| crystal | space group | case | method | result |
|---|---|---|---|---|
| Sc2AsSe | P4/mmm | - | hybrid DFT (HSE06) | N(E) within ~0.2 eV of E$_F$ 0.310 states/eV per atom; Fermi-surface average of v$_F$ 7.634 10⁵ m/s |
| MgAuIn | F-43m | on the lattice of MgPtIn | optPBE-vdW | N(E) within ~0.2 eV of E$_F$ 0.387 states/eV per atom; Fermi-surface average of v$_F$ 10.81 10⁵ m/s |
| NaCl-type SiTe | - | - | rev-vdW-DF2 | N(E) within ~0.2 eV of E$_F$ 0.144 states/eV per atom; relative energy E$_{rel}$ (reference: Cmc21 structure) 168.1 meV atom⁻¹; Fermi-surface average of v$_F$ 6.227 10⁵ m/s |
| ZrMoSe$_2$Te$_2$ | P-6m2, no. 187 | - | rVV10+SOC | N(E) within ~0.2 eV of E$_F$ 0.597 states/eV per atom |